* FeCo4 (I4/m): r2SCAN with spin-orbit coupling in second variation μ_orb of the most magnetic atom (r2SCAN) 0.043 μ_B
* NaCa3Mn8Si8 (P4/mmm): r²SCAN bulk modulus K 69 GPa
* AlCr2V4N7 (R-3m), no spin: r²SCAN volume per atom 8.3 Å³/atom
* Be7Al2Sb2O14 (P3m1): a learned potential, on a structure that the potential relaxed and DFT didn't mean atomic volume of the structure optimised with a machine-learned potential and not with DFT 9.08 Å³/atom, energy of formation ΔE_f from a machine-learned interatomic potential at the geometry optimized with that potential rather than DFT -2.762 eV per atom, machine-learned force field energy above the hull of competing phases (MLFF-optimised geometry, not optimised by DFT) 89 meV atom⁻¹
* InAs: the RPA on a second structure type (on r2SCAN's orbitals) RPA relative energy of the rock-salt structure 208 meV atom⁻¹
* Nb3Fe2Pd (Fd-3m), double counting: fixed, bands: r2scan, kelvin: 600: r2SCAN+DMFT at 600 K with a fixed double counting, paramagnetic paramagnetic DMFT band gap 0.0 eV, DFT+DMFT mass enhancement factor 1.30, Sommerfeld constant per formula unit calculated within DMFT 19.4 mJ/(mol K²), maximum persistent local moment μ_loc (one Cartesian component, paramagnetic DMFT) 0.50 μ_B, largest instantaneous local magnetic moment along one axis from DMFT 1.89 μ_B
* Fe5Ni5Si6 (Amm2), j: 0.6, double counting: fixed, bands: r2scan, kelvin: 600: r2SCAN+DMFT at 600 K with J = 0.6 eV and a fixed double counting spectral weight on magnetic ions normalised to the total at the poorer edge of the DMFT energy gap, assigned 0 if there is no gap or a broad band sets it 0.00 %
* Tl2Hg2Cd4Te7 (Cm): r²SCAN ion-clamped dielectric constant (r²SCAN) 10.37